DFT results

Compound & System & Method & Remark & Result \\
\hline
amorphous In-Zn-O with In:Zn = 1:2 & O atom (bonded to 2 In and 2 Zn at 2.00 to 2.17 Å), no defects, quench #4 & LAK on r²SCAN geometries & such values missed their lab check; a learned potential made the glass & ¹⁷O quadrupole coupling constant (C_Q) -3.75 MHz \\
amorphous Ga-Zn oxide (Ga:Zn = 2:1) & O atom (bonded to 2 Ga and 1 Zn; 2.80 Å from the defect) at an O vacancy holding one H (charge +1; as H on metal; the missing O was bonded to 2 Ga and 1 Zn; nearest metals Ga at 2.1 Å, Zn at 2.4 Å, Ga at 2.5 Å, Ga at 2.6 Å and Zn at 3.2 Å) & LAK on r²SCAN geometries & such values missed their lab check; a learned potential made the glass & ¹⁷O quadrupole coupling constant (C_Q) 5.47 MHz \\
amorphous In-Ga-Zn oxide (In:Ga:Zn = 1:3:2) & O atom (bonded to 1 In and 2 Ga; 3.33 Å from the defect) at an O vacancy with one H 2.6 Å away (charge -1; as H on metal; the missing O was bonded to 1 Ga and 3 Zn; the metals nearest to the vacant site are Ga at 1.5 Å, Zn at 1.7 Å, Zn at 1.8 Å, Zn at 3.0 Å and Ga at 3.3 Å) & DFT-r2SCAN & such values missed their lab check; a learned potential made the glass; metals trap two of the electrons, and in HSE06 such forms are almost never as stable as charge +1 & ¹⁷O quadrupole coupling constant (C_Q) 4.39 MHz; η (EFG) 0.44 \\
a-In–Ga–Zn–O with cation ratio In:Ga:Zn = 1:2:1 & O atom (bonded to 2 Ga and 1 Zn at 1.83 to 1.95 Å), no defects, quench #8 & LAK on r²SCAN geometries & such values missed their lab check; a learned potential made the glass & ¹⁷O quadrupole coupling constant (C_Q) 4.56 MHz \\
amorphous In-Ga-Zn oxide (In:Ga:Zn = 3:2:1) & O atom (bonded to 3 In; 3.84 Å from the defect) at interstitial H (charge -1; as H on metal; nearest metals In at 1.8 Å, In at 1.9 Å, In at 2.7 Å, In at 3.0 Å and Zn at 3.2 Å) & LAK on r²SCAN geometries & such values missed their lab check; a learned potential made the glass; usually not the lowest form at this charge & ¹⁷O quadrupole coupling constant (C_Q) 5.50 MHz \\
amorphous Ga-Zn-O with Ga:Zn = 1:1 & O atom (bonded to 1 Ga and 2 Zn; 3.99 Å from the defect) at an O vacancy holding one H (charge +1; as H on metal; the missing O was bonded to 2 Ga and 1 Zn; nearest metals Ga at 1.8 Å, Ga at 1.9 Å, Zn at 2.6 Å, Zn at 2.9 Å and Ga at 3.3 Å) & LAK on r²SCAN geometries & such values missed their lab check; a learned potential made the glass & ¹⁷O quadrupole coupling constant (C_Q) 4.55 MHz \\
amorphous In-Zn-O with In:Zn = 5:1 & O atom (bonded to 2 In and 2 Zn at 1.93 to 2.16 Å), no defects, quench #7 & LAK on r²SCAN geometries & such values missed their lab check; a learned potential made the glass & ¹⁷O quadrupole coupling constant (C_Q) 0.95 MHz \\
a-In–Ga–Zn–O with cation ratio In:Ga:Zn = 1:1:4 & O atom (bonded to 1 In and 3 Zn at 1.91 to 2.16 Å), no defects, quench #5 & LAK on r²SCAN geometries & such values missed their lab check; a learned potential made the glass & ¹⁷O quadrupole coupling constant (C_Q) -2.88 MHz \\
a-In–Ga–Zn–O with cation ratio In:Ga:Zn = 2:1:3 & O atom (bonded to 1 In and 3 Zn; 2.75 Å from the defect) at an O vacancy holding one H (charge -1; as H on metal; the missing O was bonded to 3 In and 1 Zn; nearest metals In at 2.0 Å, In at 2.1 Å, Zn at 2.4 Å, Zn at 3.2 Å and Zn at 3.2 Å) & DFT-r2SCAN & such values missed their lab check; a learned potential made the glass; it may ionize in a larger cell; metals trap two of the electrons, and in HSE06 such forms are almost never as stable as charge +1; includes a lasting rearrangement of the glass & ¹⁷O quadrupole coupling constant (C_Q) -1.60 MHz; η (EFG) 0.58 \\
amorphous In-Zn oxide (In:Zn = 1:1) & O atom (bonded to 3 In and 1 Zn at 2.01 to 2.28 Å), defect-free, quenched sample 7 & r²SCAN with semicore states & such values missed their lab check; a learned potential made the glass; the sign means little, as η is near 1 & ¹⁷O quadrupole coupling constant (C_Q) 2.19 MHz \\
amorphous Ga-Zn-O with Ga:Zn = 1:2 & O atom (bonded to 1 Ga and 3 Zn; 3.58 Å from the defect) at an O vacancy with one H 2.4 Å away (charge -1; as H on metal; the missing O was bonded to 1 Ga and 3 Zn; the metals nearest to the vacant site are Zn at 1.6 Å, Ga at 1.8 Å, Zn at 2.0 Å, Zn at 2.5 Å and Zn at 3.5 Å) & HSE06 on r²SCAN geometries & such values missed their lab check; a learned potential made the glass; metals trap two of the electrons, and in HSE06 such forms are almost never as stable as charge +1 & ¹⁷O quadrupole coupling constant (C_Q) 3.04 MHz \\
a-In–Ga–Zn–O with cation ratio In:Ga:Zn = 2:3:1 & O atom (bonded to 2 In, 1 Ga and 1 Zn; to 2 In and 2 Ga without the defect; 1.54 Å from the defect) at an O vacancy (charge +2; the missing O was bonded to 2 In and 2 Zn; nearest metals In at 1.8 Å, Zn at 2.0 Å, Zn at 2.3 Å, In at 3.0 Å and Ga at 3.3 Å) & DFT-r2SCAN & such values missed their lab check; a learned potential made the glass & ¹⁷O quadrupole coupling constant (C_Q) 1.40 MHz; η (EFG) 0.65 \\
amorphous In-Ga-O with In:Ga = 1:2 & O atom (bonded to 1 In and 2 Ga at 1.83 to 2.22 Å), no defects, quench #4 & r²SCAN with semicore states & such values missed their lab check; a learned potential made the glass & ¹⁷O quadrupole coupling constant (C_Q) 4.05 MHz \\
a-In–Ga–Zn–O with cation ratio In:Ga:Zn = 2:1:1 & O atom (bonded to 2 In, 1 Ga and 1 Zn; 4.00 Å from the defect) at an O vacancy with one H 2.2 Å away (charge -1; as H on metal; the missing O was bonded to 1 In and 2 Ga; the metals nearest to the vacant site are Ga at 1.0 Å, Ga at 1.8 Å, In at 2.7 Å, In at 3.0 Å and Zn at 3.4 Å) & DFT-r2SCAN & such values missed their lab check; a learned potential made the glass; metals trap two of the electrons, and in HSE06 such forms are almost never as stable as charge +1 & ¹⁷O quadrupole coupling constant (C_Q) -1.15 MHz; η (EFG) 0.67 \\
amorphous Ga-Zn oxide (Ga:Zn = 1:5) & O atom (bonded to 4 Zn; 3.52 Å from the defect) at interstitial H (charge -1; as a hydroxyl; nearest metals Zn at 2.3 Å, Zn at 2.3 Å, Zn at 2.4 Å, Zn at 2.6 Å and Zn at 2.9 Å) & LAK on r²SCAN geometries & such values missed their lab check; a learned potential made the glass; it may ionize in a larger cell; metals trap two of the electrons, and in HSE06 such forms are almost never as stable as charge +1; includes a lasting rearrangement of the glass & ¹⁷O quadrupole coupling constant (C_Q) -1.73 MHz \\
amorphous In-Ga-O with In:Ga = 2:1 & O atom (bonded to 1 In and 3 Ga; to 3 Ga without the defect; 3.64 Å from the defect) at an O vacancy holding one H (charge -1; as H on metal; the missing O was bonded to 2 In and 2 Ga; nearest metals In at 1.6 Å, In at 2.0 Å, Ga at 2.2 Å, Ga at 3.0 Å and Ga at 3.3 Å) & HSE06 on r²SCAN geometries & such values missed their lab check; a learned potential made the glass; it may ionize in a larger cell; metals trap two of the electrons, and in HSE06 such forms are almost never as stable as charge +1; includes a lasting rearrangement of the glass & ¹⁷O quadrupole coupling constant (C_Q) -3.42 MHz \\
amorphous Ga-Zn oxide (Ga:Zn = 5:1) & O atom (bonded to 2 Ga and 2 Zn at 1.88 to 2.30 Å), defect-free, quenched sample 5 & r²SCAN with semicore states & such values missed their lab check; a learned potential made the glass & ¹⁷O quadrupole coupling constant (C_Q) -3.18 MHz \\
a-In–Ga–Zn–O with cation ratio In:Ga:Zn = 10:1:1 & O atom (bonded to 4 In; 3.59 Å from the defect) at interstitial H (charge +1; as a hydroxyl; nearest metals In at 2.5 Å, In at 2.6 Å, In at 2.6 Å, In at 2.7 Å and In at 3.2 Å) & HSE06 on r²SCAN geometries & such values missed their lab check; a learned potential made the glass & ¹⁷O quadrupole coupling constant (C_Q) 2.00 MHz \\
a-In–Ga–Zn–O with cation ratio In:Ga:Zn = 1:3:6 & O atom (bonded to 1 In and 2 Ga; to 1 In, 2 Ga and 1 Zn without the defect; 2.93 Å from the defect) at an O vacancy with one H 4.2 Å away (charge -1; as H on metal; the missing O was bonded to 1 Ga and 3 Zn; the metals nearest to the vacant site are Zn at 1.4 Å, Zn at 1.4 Å, Zn at 1.6 Å, Zn at 3.4 Å and Zn at 3.4 Å) & HSE06 on r²SCAN geometries & such values missed their lab check; a learned potential made the glass; metals trap two of the electrons, and in HSE06 such forms are almost never as stable as charge +1 & ¹⁷O quadrupole coupling constant (C_Q) 4.01 MHz \\
amorphous In-Ga-Zn oxide (In:Ga:Zn = 1:4:1) & O atom (neighbours Ga at 1.87 Å (which has 4 O), Zn at 1.93 Å (4 O), In at 2.23 Å (6 O); 1.43 Å from the defect) at an O vacancy (charge +2; the missing O was bonded to 2 Ga and 1 Zn; nearest metals Zn at 2.0 Å, Ga at 2.3 Å, Ga at 2.6 Å, In at 3.0 Å and Ga at 3.7 Å) & LAK on r²SCAN geometries & such values missed their lab check; a learned potential made the glass; includes a lasting rearrangement of the glass & ¹⁷O quadrupole coupling constant (C_Q) 4.98 MHz; η (EFG) 0.78 \\
amorphous In-Zn-O with In:Zn = 2:1 & O atom (bonded to 3 In; 2.67 Å from the defect) at interstitial H (charge -1; as H on metal; nearest metals Zn at 1.7 Å, In at 2.1 Å, In at 2.2 Å, In at 3.0 Å and In at 3.0 Å) & HSE06 on r²SCAN geometries & such values missed their lab check; a learned potential made the glass; usually not the lowest form at this charge & ¹⁷O quadrupole coupling constant (C_Q) 4.45 MHz \\
a-In–Ga–Zn–O with cation ratio In:Ga:Zn = 4:1:1 & O atom (bonded to 1 In and 2 Ga at 1.87 to 2.22 Å), no defects, quench #6 & LAK on r²SCAN geometries & such values missed their lab check; a learned potential made the glass & ¹⁷O quadrupole coupling constant (C_Q) 4.85 MHz \\
amorphous In-Ga-O with In:Ga = 1:1 & O atom (bonded to 3 In; 3.18 Å from the defect) at an O vacancy holding two H (charge +2; as one H on metal and a hydroxyl; the missing O was bonded to 2 In and 2 Ga; nearest metals Ga at 2.0 Å, In at 2.3 Å, Ga at 2.3 Å, In at 3.0 Å and In at 3.3 Å) & LAK on r²SCAN geometries & such values missed their lab check; a learned potential made the glass; the sign means little, as η is near 1 & ¹⁷O quadrupole coupling constant (C_Q) 2.88 MHz \\
InGaZnO₄ quenched into the amorphous state at 3 K ps⁻¹ & O atom (bonded to 1 In, 1 Ga and 1 Zn; 3.08 Å from the defect) at an O vacancy with one H 3.7 Å away (charge -1; as H on metal; the missing O was bonded to 1 In, 1 Ga and 2 Zn; the metals nearest to the vacant site are Ga at 1.2 Å, Ga at 1.7 Å, Ga at 2.8 Å, Zn at 3.0 Å and In at 3.3 Å) & DFT-r2SCAN & such values missed their lab check; a learned potential made the glass; it may ionize in a larger cell; metals trap two of the electrons, and in HSE06 such forms are almost never as stable as charge +1 & ¹⁷O quadrupole coupling constant (C_Q) 5.29 MHz; η (EFG) 0.47 \\